## Zn2SiO4 in Pbca
DFT (r2SCAN) results
calculated band gap Eg: 3.35 eV
experimental value: Zn2SiO4 (willemite, R-3): band gap 5.4 eV

## RhAsP in P2_1/c, No. 14
DFT (r2SCAN) results
calculated band gap Eg: 0.61 eV

## GaAlAsP in R3m, No. 160
DFT (r2SCAN) results
calculated band gap Eg: 1.69 eV

## strontium scandium sulfide (SrSc2S4) in Pnma, No. 62
DFT (r2SCAN) results
calculated band gap Eg: 1.72 eV

## Ba2Sr(BO3)2 in C2/m, No. 12
DFT (r2SCAN) results
calculated band gap Eg: 4.24 eV

## rubidium mercury telluride (Rb2Hg3Te4) in Pbcn, No. 60
r2SCAN+rVV10 results
calculated band gap Eg: 1.51 eV

## strontium chromium oxide (Sr3CrO5) in I4/mcm, No. 140
r2SCAN+U results
calculated band gap Eg: 1.95 eV

## hematophanite-type Pb4Fe3O8Br
r2SCAN+U results
calculated band gap Eg: 2.18 eV